Simulation summary

We ran r2SCAN meta-GGA on orthorhombic CrAlS3 (space group Cmc21) (remark: doubtful: it includes the strain energy of another functional's geometry) and found that its formation energy is -1.2 eV/atom.